Ba2CuO3 (P42/mmc) was studied in r²SCAN+U, where its mass density equals 6.25 g/cm³ and its energy relative to competing phases equals 15 meV atom⁻¹.

cubic Laves phase ZrFe$_2$ was studied in DFT (r2SCAN), where its mass density equals 7.54 g/cm³, its energy relative to competing phases equals -81 meV atom⁻¹, its E$_{coh}$ equals 5.20 eV per atom and its total DOS at the Fermi energy equals 0.60 per eV per atom. Measurements on it find a density of 7614 kg/m³, or 7.614 g/cm³ (C15 Laves, polycrystal, X-ray density).

NbVO$_3$F (Cc) was studied in r²SCAN+U, where its mass density equals 4.93 g/cm³ and its energy relative to competing phases equals 10 meV atom⁻¹.

CaIn2SnN4 (Pmn21) was studied in DFT (r2SCAN), where its mass density equals 5.75 g/cm³, its energy relative to competing phases equals 29 meV atom⁻¹ and its E$_{coh}$ equals 3.99 eV per atom.

ZrRuTe (F$\bar{4}$3m) was studied in r²SCAN+rVV10, where its mass density equals 8.61 g/cm³, its energy relative to competing phases equals -61 meV atom⁻¹ and its E$_{coh}$ equals 5.89 eV per atom.

Ca$_{12}$Al$_8$Sb$_{15}$As (Pm) was studied in DFT (r2SCAN), where its mass density equals 4.12 g/cm³, its energy relative to competing phases equals 21 meV atom⁻¹ and its E$_{coh}$ equals 3.49 eV per atom.

AlSi$_2$Se$_6$ (I$\bar{4}$2d) was studied in r²SCAN+rVV10, where its mass density equals 4.09 g/cm³, its energy relative to competing phases equals 96 meV atom⁻¹, its E$_{coh}$ equals 3.80 eV per atom and its total DOS at the Fermi energy equals 0.66 per eV per atom.

Bi$_2$TeS$_2$ (R3m) was studied in r²SCAN+rVV10, where its mass density equals 7.03 g/cm³, its energy relative to competing phases equals 21 meV atom⁻¹ and its E$_{coh}$ equals 3.13 eV per atom.